Simulation summary

Ta₄CS₅ (C2/m) / HSE06 hybrid DFT / calculated band gap 0.0 eV
LiCdSbF₆ (P312) / HSE06 hybrid DFT / calculated band gap 4.5 eV
SrAuScSe3 (P21/m) / HSE06 hybrid DFT / calculated band gap 0.5 eV
K₂MoCl₄F₂ (P1̄) / HSE06 hybrid DFT / calculated band gap 2.0 eV